First-principles data

crystal; system; theory; remark; result
a regular Si-O bond near the interface of SiO2 on Si(001); 0.7 Å into the amorphous SiO2 from interface 1, total charge 0, reaction: among the atoms of Si-O + HF, a step that breaks F-H and forms Si-F and O-H; DFT (r2SCAN); "one path at one site in one model; a more direct path may be much lower; the reactants have a lower arrangement; only H's modes are counted; not checked against measurements"; "zero-point correction to the forward barrier (with hydrogen) -0.109 eV; zero-point correction to the forward barrier (with deuterium) -0.077 eV; zero-point correction to the reverse barrier (with hydrogen) -0.142 eV; zero-point correction to the reverse barrier (with deuterium) -0.101 eV; zero-point correction to the reaction energy (with hydrogen) 0.034 eV; zero-point correction to the reaction energy (with deuterium) 0.024 eV"
near-interface Ga dangling bond backed by three N, SiO2 on the polar faces of Al0.25Ga0.75N; 0.6 Å into the Al0.25Ga0.75N from interface 1, the metal face, (0001), of Al0.25Ga0.75N against SiO2, total charge 0, reaction: among the atoms of Ga• + HF, a step that breaks F-H and forms Al-F and O-H; DFT (r2SCAN); "one path at one site in one model; a more direct path may be much lower; an end point may not be fully relaxed; a doubtful saddle; no saddle lies above both ends; more than one step, with one saddle converged; the path dips below its end; only H's modes are counted; not checked against measurements"; "zero-point correction to the forward barrier (with hydrogen) 0.000 eV; zero-point correction to the forward barrier (with deuterium) 0.000 eV; zero-point correction to the reverse barrier (with hydrogen) -0.005 eV; zero-point correction to the reverse barrier (with deuterium) -0.004 eV; zero-point correction to the reaction energy (with hydrogen) 0.005 eV; zero-point correction to the reaction energy (with deuterium) 0.004 eV"
a Ga dangling bond (backed by three N) near the interface of HfO2 on GaN(0001); 0.7 Å into the GaN from interface 1, the Ga face, (0001), of GaN against HfO2, total charge 0, reaction: Ga• + HF → Ga-F + H; DFT (r2SCAN); "one path at one site in one model; the released atom ends up bonded, not free; only H's modes are counted, with one too many at the saddle; not checked against measurements"; "zero-point correction to the forward barrier (with hydrogen) -0.120 eV; zero-point correction to the forward barrier (with deuterium) -0.085 eV; zero-point correction to the reverse barrier (with hydrogen) -0.199 eV; zero-point correction to the reverse barrier (with deuterium) -0.141 eV; zero-point correction to the reaction energy (with hydrogen) 0.079 eV; zero-point correction to the reaction energy (with deuterium) 0.056 eV"
normal Ga–O bond near the Al2O3/GaN interface on the (0001) face; 0.1 Å into the amorphous Al2O3 from interface 1, the Ga face, (0001), of GaN against Al2O3, total charge 0, reaction: Ga-O + H2O → Ga-OH + H-O; DFT (r2SCAN); "one path at one site in one model; an end point may not be fully relaxed; the top is that of another move than the named bonds'; a higher saddle may be missing; only H's modes are counted; not checked against measurements"; "zero-point correction to the forward barrier (with hydrogen) -0.021 eV; zero-point correction to the forward barrier (with deuterium) -0.015 eV; zero-point correction to the reverse barrier (with hydrogen) -0.032 eV; zero-point correction to the reverse barrier (with deuterium) -0.022 eV; zero-point correction to the reaction energy (with hydrogen) 0.010 eV; zero-point correction to the reaction energy (with deuterium) 0.007 eV"
reaction Al(CH3CH(CH2)CH3)3* → Al(CH3CH(CH2)CH3)2* + CH3CH(CH2)CH3* on Al-terminated θ-CuAl2(001) precovered with 1.6 dmap per nm²; 1.83 nm² cell, dmap: 1-dimethylamino-2-propoxide; rev-vdW-DF2; "the surface itself rearranges; the layer rearranges into a higher form than its reference, and a lower one may exist"; zero-point correction to the forward barrier 0.01 eV
N dangling bond (backed by two Si) near the interface of Si3N4 on GaN(1-100); 3.4 Å into the amorphous Si3N4 from interface 2, total charge 0, reaction: N• + H2 → N-H + H; DFT (r2SCAN); "one path at one site in one model; the released atom ends up bonded, not free; more than one step, with one saddle converged; only H's modes are counted; not checked against measurements"; "zero-point correction to the forward barrier (with hydrogen) -0.088 eV; zero-point correction to the forward barrier (with deuterium) -0.062 eV; zero-point correction to the reverse barrier (with hydrogen) -0.266 eV; zero-point correction to the reverse barrier (with deuterium) -0.188 eV; zero-point correction to the reaction energy (with hydrogen) 0.177 eV; zero-point correction to the reaction energy (with deuterium) 0.126 eV"
a Ge dangling bond (backed by two Si and one Ge) near the interface of SiO2 on relaxed Si0.75Ge0.25(001); 1.4 Å into the Si0.75Ge0.25 from interface 1, total charge +1, reaction: Ge-H + H on an anion → bare Ge + H2; DFT (r2SCAN); "one path at one site in one model; the reactants have a lower arrangement; only H's modes are counted; the same calculation in HSE06 missed its lab check"; "zero-point correction to the forward barrier (with hydrogen) -0.101 eV; zero-point correction to the forward barrier (with deuterium) -0.071 eV; zero-point correction to the reverse barrier (with hydrogen) -0.015 eV; zero-point correction to the reverse barrier (with deuterium) -0.010 eV; zero-point correction to the reaction energy (with hydrogen) -0.086 eV; zero-point correction to the reaction energy (with deuterium) -0.061 eV"